First-principles data

hexagonal Zr₃Pb (P6₃/mmc), on the lattice of Zr3Ga; PET-OMAD-S (machine-learned potential); min. optical phonon freq. at Γ (imag. as negative) 50.44 cm-1